When CuCo2Se3 in P-3m1 is calculated with r2SCAN+rVV10, the largest site-resolved magnetic moment is 1.75 μ_B, the μ0M is 0.00 T and the Fermi-level spin polarization magnitude is 0.00 %.

We ran r2SCAN+rVV10 on Mn7As3 in Cmcm, orthorhombic and found that its E_f is -0.34 eV/atom.

When CsTaS4 in P21, monoclinic is calculated with HSE06, the calculated VBM–CBM gap is 1.66 eV.

We ran r²SCAN on Nb4B in Pmmn, orthorhombic and found that its E_f is -0.33 eV/atom.

When LiCa6Ni3O12 in P1, triclinic is calculated with r²SCAN, the cell volume per atom is 11.1 Å³/atom.

We ran r²SCAN on Sr2MnO3 in Pmn21, orthorhombic and found that its cell volume per atom is 15.6 Å³/atom.

When MnInGaAlO6 in P1 is calculated with r²SCAN, the E_f is -2.27 eV/atom.

When Ti2Mn3Sb in P-3m1 is calculated with r²SCAN, the E_f is -0.21 eV/atom.